Computed values

| compound | space group | system | functional | result |
|---|---|---|---|---|
| spinel magnesium scandium selenide | Fd-3m | native Sc interstitial (Sc_i) | r²SCAN with HSE06 band edges | unpaired-spin count for q = +3 0.00; unpaired-spin count for q = +2 1 |
| monoclinic Y2ZnO4 | C2/m | missing Y atom (VY), Wyckoff site 4i, x = 0.11, y = 0, z = 0.45 | r²SCAN with HSE06 band edges | unpaired-spin count for q = +3 0.00; unpaired-spin count for q = 0 1; unpaired-spin count for q = -1 0.00; unpaired-spin count for q = -2 1; unpaired-spin count for q = -3 0.00 |
| Zn5SeS4 | I-4m2 | interstitial S | r²SCAN with HSE06 band edges | unpaired-spin count for q = +1 1; unpaired-spin count for q = 0 0.00; unpaired-spin count for q = -2 0.00 |
| orthorhombic K2AlF5·H2O | Cmcm | missing F atom (VF), 8e site (0.2, 0, 0) | r²SCAN with HSE06 band edges | unpaired-spin count for q = +1 0.00; unpaired-spin count for q = 0 1; unpaired-spin count for q = -1 0.00 |